First-principles data

amorphous InGaZnO4, O atom (bonded to 1 In, 1 Ga and 2 Zn at 1.93 to 2.28 Å), defect-free, quenched sample 1
functional: r2SCAN
remark: such values missed their lab check; a learned potential made the glass
oxygen-17 quadrupolar coupling C_Q: -1.69 MHz
EFG asymmetry parameter η: 0.12